Computed values

With r2SCAN ΔSCF on r2SCAN+rVV10 geometries, we obtain for an Al atom (in CH5AlN; bonded to N and C, and to 2 N of the surface) of the adsorbed product of the step N-AlMe2* + NH3 → N-AlMe(NH2)* + CH4 (earlier: AlMe3 monomer binds at N-H and loses Me as CH4) on NH₂/H-terminated AlN(101̄0) (one NH₂ on each top-layer Al, one H on each top-layer N) (surface coverage 1.08 nm⁻²) (remark: its lab check passed, but had no case like this; the product may have lower forms) a core-level Al 2p3/2 binding-energy shift (relative to the substrate's own line) of -0.10 eV, an initial-state part of the Al 2p3/2 shift (relative to the substrate's own line) of -0.52 eV and a final-state (screening) part of the Al 2p3/2 shift (relative to the substrate's own line) of 0.42 eV.
Calculations on a surface Al atom (bonded to 6 Ru and 2 Al, and to F of the adsorbate; 0.1 Å above the adsorbate-free surface's top heavy atom) beside reacted SF6 (split into F3S (on Ru), 2 × F (on Al and Ru) and F (on Al)) on bare RuAl (110) substrate (surface coverage 1.00 nm⁻²) with RPBE ΔSCF on r2SCAN+rVV10 geometries (remark: its lab check passed, but had no case like this; other products may be lower) yield a core-level Al 2p3/2 binding-energy shift (relative to the substrate's own line) of 0.62 eV.
With RPBE ΔSCF on r2SCAN+rVV10 geometries, we obtain for a surface Al atom (bonded to 6 Ni and 4 Al, and to Br of the adsorbate; 0.1 Å above the adsorbate-free surface's top heavy atom; one of 2 alike) beside reacted SiBr4 (split into Br3Si (on Al and Ni) and Br (on Al and Ni)) on bare NiAl (110) substrate (surface coverage 1.08 nm⁻²) (remark: its lab check passed, but had no case like this; other products may be lower) a core-level Al 2p3/2 binding-energy shift (relative to the substrate's own line) of 0.32 eV.
Calculations on a surface Al atom (bonded to 3 O, and to F of the adsorbate; 0.2 Å above the adsorbate-free surface's top heavy atom) beside intact adsorbed CHF3 on bare α-Al2O3(0001) (coverage 0.73 per nm²) with HSE06 ΔSCF on r2SCAN+rVV10 geometries (remark: its lab check passed, but had no case like this) yield a core-level Al 2p3/2 binding-energy shift (relative to the substrate's own line) of 0.43 eV.
Calculations on an Al atom (in C4H10AlO; bonded to O and C, and to Cl of the surface) of reacted AlMe2(OiPr) (split into C4H10AlClO (with Cl from the slab, with no bond to the surface) and CH3 (on Si)) on Si(100)-(2×1) with two Cl atoms per dimer, one at each end (surface coverage 0.85 nm⁻²) with r2SCAN ΔSCF on r2SCAN+rVV10 geometries (remark: not checked against measurements; other products may be lower) yield a core-level Al 2p3/2 binding-energy shift (relative to Al bonded to O and 2 C in gaseous AlMe2(OiPr)) of 0.14 eV, an initial-state part of the Al 2p3/2 shift (relative to Al bonded to O and 2 C in gaseous AlMe2(OiPr)) of 1.26 eV and a final-state (screening) part of the Al 2p3/2 shift (relative to Al bonded to O and 2 C in gaseous AlMe2(OiPr)) of -1.12 eV.
With PBEsol ΔSCF on r2SCAN+rVV10 geometries, we obtain for an Al atom (bonded to O and 2 C, and to Co of the surface) of intact adsorbed AlMe2(OiPr) on bare CoSi2(111), ending in a Si-Co-Si trilayer (coverage 0.91 per nm²) (remark: not checked against measurements; at best metastable, as a reacted form is lower) a core-level Al 2p3/2 binding-energy shift (relative to Al bonded to O and 2 C in gaseous AlMe2(OiPr), after adding the adsorbate-free surface's work function) of -1.68 eV.
With PBEsol ΔSCF on r2SCAN+rVV10 geometries, we obtain for an Al atom (in C3H8AlO2; bonded to 2 O, and to 2 O of the surface) of the adsorbed product of the step O-AlMe(OiPr)* + H2O → O-Al(OH)(OiPr)* + CH4 (earlier: AlMe2(OiPr) monomer binds at O-H and loses Me as CH4) on α-cristobalite SiO2(101) with 4.9 single silanols per nm² (coverage 0.61 per nm²) (remark: not checked against measurements; the product may have lower forms) a core-level Al 2p3/2 binding-energy shift (relative to Al bonded to O and 2 C in gaseous AlMe2(OiPr)) of 0.36 eV.
Calculations on an Al atom (bonded to 3 C, and to O of the surface) of intact adsorbed AlEt3 on OH-terminated amorphous InGaZnO₄ (6.9 OH nm⁻²) (surface coverage 0.86 nm⁻²) with r2SCAN ΔSCF on r2SCAN+rVV10 geometries (remark: not checked against measurements; one small patch, and a learned potential made the glass; the surface is metastable, as it has a lower form; at best metastable, as a reacted form is lower) yield a core-level Al 2p3/2 binding-energy shift (relative to Al bonded to 3 C in gaseous AlEt3) of -2.15 eV, an initial-state part of the Al 2p3/2 shift (relative to Al bonded to 3 C in gaseous AlEt3) of -1.12 eV and a final-state (screening) part of the Al 2p3/2 shift (relative to Al bonded to 3 C in gaseous AlEt3) of -1.03 eV.
With PBEsol ΔSCF on r2SCAN+rVV10 geometries, we obtain for an Al atom (bonded to 2 C, and to 3 Ir of the surface) of intact adsorbed AlEt3 on bare Ir(111) (coverage 0.98 per nm²) (remark: not checked against measurements; partly dissociated, with a bond stretched by over 18%) a core-level Al 2p3/2 binding-energy shift (relative to Al bonded to 3 C in gaseous AlEt3, after adding the adsorbate-free surface's work function) of -0.44 eV.